Computed values

formula  space group  case  theory  remark  magnetic moment [μB per atom]
D019 MoCo3 (0001)  P63/mmc  t_film = 4.1 Å  r2SCAN  doubtful  0.7
Heusler VNi2Sn  Fm-3m  -  SCAN  -  0.5
hexagonal CoCu (10-10)  P63/mmc  t_film = 4.3 Å  PBEsol  -  0.8
orthorhombic CoAgCu3  Imm2  -  LDA  -  0.4
NiFe  -  (101) film, ≈10 Å thick, Fe → Mn substitution at the outermost Fe sites  PBEsol  -  1.8
Ir3Ni2PtCu3  P31m  -  SCAN  -  0.3
NiAl  -  (110) film, about 8 Å thick, with Mn for the outermost Al  PBE  -  1.1
alpha-Sr2VO4 (001)  -  t_film = 12.6 Å  r2SCAN+rVV10  -  0.1
orthorhombic CoNiB  Fmmm  -  PBEsol  -  0.2
tetragonal CoPtNi  I4mm  -  PBE  -  0.9
cerium monotelluride  -  (110) film, ≈8 Å thick, Ce → Bi substitution at the outermost Ce sites  PBEsol  -  0.1
C14 ZrMn2  P63/mmc  -  PBE  -  0.4
rhombohedral VHfTaSe6  R3  -  PBE+D3(BJ)  -  0.2
palladium  -  (311) film, ≈10 Å thick, Pd → Fe substitution at the outermost Pd sites  PBEsol  -  1.0
orthorhombic Co2PtPd (110)  Pmmm  t_film = 8.7 Å  PBE  -  1.2
orthorhombic CoFe (010)  Cmme  t_film = 4.0 Å  PBE  -  2.3
tetragonal FeCu3 (110)  P4/mmm  t_film = 7.2 Å  PBE  -  0.7
Fe3Ga  -  (110) film, ca. 8 Å thick  revPBE  -  1.7
tetragonal CsFe2As2  I4/mmm  -  PBEsol  -  0.3
trigonal Pt2Ni (0001)  P-3m1  t_film = 6.5 Å  PBE  -  0.5
FeCo2Ni2  -  (100) film, ca. 11 Å thick, in the ordered crystal's own setting, outermost Co sites occupied by Pt  PBEsol  -  1.3
FeCo3  P2/m  (100) surface, 8.4 Å film  PBE  -  1.9
monoclinic NiPt (100)  C2/m  t_film = 13.1 Å  PBE  -  0.6
cubic iron (110)  Im-3m  t_film = 13.6 Å  LDA  -  2.0
Fe2PtPd  Pmmm  -  PBE  -  1.6
Cr2GaC MAX phase  P63/mmc  (10-10) surface, 9.8 Å film  PBEsol  -  0.4
monoclinic La2NiSnO6 (010)  P21/c  t_film = 5.8 Å  PBE  -  0.2
Hf2TiCo3Ge2Si  Pm  -  RPBE  doubtful  0.1
monoclinic Fe3PtNi2 (100)  C2/m  t_film = 15.3 Å  PBEsol  -  1.6
CuSiO3  Pmma  -  LDA  not the ground state  0.2
orthorhombic GdYGe2  Amm2  -  PBEsol+U  -  1.8
PdNi  R-3m  (11-20) surface, 6.7 Å film  PBEsol  -  0.5